First-principles data

A neutral missing gold atom (site 2 of 5) in MnAu12Ag3 intermetallic (P4/mmm) (32-atom simulation cell) was studied in r²SCAN+rVV10, where its spin polarisation near the Fermi level equals -6.62 %, its net spin moment of the cell equals 9.282 μB and its largest spin moment on one atom equals 4.475 μB.

barium europium tantalum oxide (Ba2EuTaO6) (I4/m) was studied in r2SCAN meta-GGA, where its spin polarisation near the Fermi level equals 100 %.